{"compound": "WMo₃SSe₇", "space_group": "P3m1", "method": "PBE+D3(BJ)", "lattice constant a [Å]": 3.259, "lattice constant c [Å]": 25.28, "density [g/cm³]": 7.542, "mean distance to the nearest neighbour [Å]": 2.507}